Q: What does PBE give for a (110)-oriented slab of caesium iodide (CsI) (~11 Å thick, outermost Cs replaced by K)?
A: The ionization potential is 5.41 eV.